crystal; symmetry; case; theory; result
AlRu; Pm-3m; relaxed [100] tensile loading at a fixed hydrostatic pressure of 4 GPa, with the pressurized crystal as the stress and strain reference; r²SCAN; "separation of the neighboring ruthenium atoms pulled apart most under tensile loading to 12.5% strain 3.334 Å; separation of the neighboring ruthenium atoms pulled apart most under tensile loading to 15% strain 3.408 Å; separation of the neighboring ruthenium atoms pulled apart most under tensile loading to 16.4% strain 3.449 Å; separation of the neighboring ruthenium atoms pulled apart most under tensile loading to 17.5% strain 3.482 Å; separation of the neighboring ruthenium atoms pulled apart most under tensile loading to 18.1% strain 3.501 Å; separation of the neighboring ruthenium atoms pulled apart most under tensile loading to 18.8% strain 3.519 Å"
Ru; P63/mmc; in tension along [2-1-10], other stresses relaxed; r²SCAN; "separation of the neighboring ruthenium atoms pulled apart most under tensile loading to 12.5% strain 3.042 Å; separation of the neighboring ruthenium atoms pulled apart most under tensile loading to 13.8% strain 3.076 Å; separation of the neighboring ruthenium atoms pulled apart most under tensile loading to 15% strain 3.110 Å"